First-principles data

Within r2SCAN+rVV10, atomic O adsorbed on fluorinated MgO(111), with 13.1 bridging F per nm² (areal density of adsorbates: 1.09 nm⁻²) (remark: a bond of the surface opens) is found to have a shortest bond from adsorbate O to surface Mg of 1.93 Å and a d(O_ads–O_surf), shortest of 1.42 Å.